Crystal	Symmetry	experimental value	Method	Calculated min. direct gap [eV]	Calculated band gap with SOC [eV]	Density [g/cc]	Energy relative to competing phases [meV per atom]
cubic BAs	F-43m	smallest direct gap 4.12 eV (298 K, ellipsometry), band gap 1.82 eV (zincblende), density 5.22 g/cm³ (zincblende, 300 K)	HSE06	4.12	1.75	5.24	14